With WC, we obtain for SrPb4Te2Se3 (space group #8) a theoretical smallest valence-to-conduction band gap at the same k-point of 1.089 eV.
With DD-RSH-CAM, we obtain for Bi2S2ICl (space group P3m1) (on the lattice of Bi2Se2ICl) a theoretical smallest valence-to-conduction band gap at the same k-point of 2.143 eV.